First-principles data

* Li2Cl3 in R-3c: AM05 DOS within ~0.2 eV of EF 1.111 states/eV per atom
* Sn2SeO3 in R-3m, rhombohedral: r²SCAN Voigt–Reuss–Hill shear modulus 47.60 GPa, Young's modulus E in the Hill approximation 120.1 GPa, single-crystal elastic constant C11 142.0 GPa, single-crystal elastic constant C12 46.70 GPa, single-crystal elastic constant C13 52.43 GPa
* Fe3CoPt3Ni in P2/m: GGA-PBEsol ΔHf -0.13 eV atom⁻¹
* Sc2YAlO6 in R3, rhombohedral: GGA-PBE (remark: doubtful) electron effective mass 1.81 m0
* TaTiSi2 in Cmmm, orthorhombic: DFT-LDA average volume per atom 14.6 Å³ per atom
* HfSnO4 in Cmmm, orthorhombic, +2.4% [001] uniaxial strain: GLLB-SC calculated direct band gap 4.752 eV
* IrPd7Ge2Si6 in Pm: PET-OMat-S (machine-learned potential) lowest ω_opt(Γ) (< 0 if imaginary) 61.42 cm^-1
* In2PSb in P3m1, on the lattice of In2AsSb: GGA-PBEsol (remark: doubtful) DOS within ~0.2 eV of EF 0.065 states/eV per atom